DFT results

* Y4AuC2Bi (space group P-6m2): r2SCAN meta-GGA shortest Y–C bond length 2.47 angstrom, shortest Y–Au bond length 3.03 angstrom, shortest Y–Bi bond length 3.36 angstrom
* tetragonal CuAl₂S₄ (space group I-42m, no. 121): r2SCAN meta-GGA shortest Al–S bond length 2.26 angstrom, shortest Cu–S bond length 2.29 angstrom
* BaLa5Sn3 (space group P63/mcm): r2SCAN meta-GGA shortest La–Sn bond length 3.24 angstrom, smallest barium–barium separation d_min 3.52 angstrom, smallest lanthanum–lanthanum separation d_min 3.52 angstrom
* HfRhPtCu (space group Pmmm): r2SCAN meta-GGA shortest Hf–Rh bond length 2.70 angstrom, shortest Pt–Cu bond length 2.70 angstrom